DFT (PBE) predicts that Fe substituting for Mn in Li2MgMn3O8 in R-3m (1 in 6) has a total spin magnetic moment of the cell of 17 μ_B and a largest atomic spin magnetic moment of 2.461 μ_B.

DFT (PBEsol) gives the (100) surface of CuVOTe in P4/nmm (7.2 Å film) an average nearest-neighbour interatomic distance of 2.169 angstrom, a geometric slab thickness excluding atomic radii of 5.662 angstrom and a closest atom–atom distance of 1.899 angstrom.

DFT-LDA gives a sheet of WO2Br2 in Pmma (1 layer) (remark: doubtful: it includes the strain energy of another functional's geometry) a formation energy of -1.75 eV per atom.

PET-OMAD-S (machine-learned potential) gives a sheet of SnPtSe4 in C2/m (1 layer) (remark: doubtful: it includes the strain energy of another functional's geometry) a formation energy of -0.37 eV per atom.